Bi3Sb3SeS2Te6 (Cm) was studied in LDA, where its energy of mixing ΔE_mix (reference states: BiSbSeTe2 and BiSbSTe2, both in space group R3m) equals 3.246 meV/atom.